Calculated properties

compound, case, method, remark, result
amorphous InGaZnO4 of low density (5.24 g/cm³), "Ga atom (bonded to 4 O at 1.85 to 1.91 Å), defect-free, quenched sample 5", r2SCAN with semicore states, such values missed their lab check; a learned potential made the glass, C_Q(⁷¹Ga) 14.6 MHz
amorphous Ga2O3, "Ga atom (bonded to 4 O; 3.86 Å from the defect) at interstitial H (charge -1; as H on metal; nearest metals Ga at 1.5 Å, Ga at 2.3 Å, Ga at 3.0 Å, Ga at 3.4 Å and Ga at 3.5 Å)", r2SCAN, such values missed their lab check; a learned potential made the glass; usually not the lowest form at this charge; includes a lasting rearrangement of the glass, C_Q(⁷¹Ga) -12.9 MHz; electric-field-gradient (EFG) asymmetry η 0.57